First-principles data

Crystal, Space group, System, Method, Remark, ε(+/0) − E_v [eV], E_c − ε(+/0) [eV]
hafnium titanate, "P2/c, #13", "F_O, Wyckoff position 4g (0.24, 0.08, 0.59)", hybrid DFT (HSE06), further charges may be stable, 3.76, 1.06